{"formula": "amorphous In-Ga-Zn oxide (In:Ga:Zn = 1:1:2)", "case": "O atom (neighbours In at 2.12 Å (which has 4 O), In at 2.16 Å (5 O), In at 2.32 Å (5 O), In at 2.40 Å (6 O); 2.87 Å from the defect) at an O vacancy with one H 4.3 Å away (charge 0; as H on metal; the missing O was bonded to 2 In and 2 Zn; the metals nearest to the vacant site are Zn at 1.9 Å, In at 2.1 Å, Zn at 2.2 Å, Zn at 2.6 Å and Zn at 3.2 Å)", "xc": "HSE06 on r2SCAN geometries", "remark": "a learned potential made the glass; it may ionize in a larger cell; this form is never the stable one in HSE06", "Ns↑ − Ns↓ in the atom's PAW sphere [electrons]": 0.006, "on-site p spin magnetisation within the PAW radius [electrons]": 0.039}